{"compound": "Co2AuCu2In", "space_group": "P3m1, no. 156", "method": "WC", "density of states within about 0.2 eV of the Fermi energy [states/eV per atom]": 1.002, "spin polarization near EF [%]": -61.14, "maximum atom-resolved spin moment [μ_B]": 1.178}
{"compound": "W2Ir3Co3", "space_group": "P-6m2, no. 187", "system": "(11-20)-plane biaxial strain: +1.5%", "method": "mBEEF", "density of states within about 0.2 eV of the Fermi energy [states/eV per atom]": 0.426, "spin polarization near EF [%]": -3.22, "maximum atom-resolved spin moment [μ_B]": 1.453}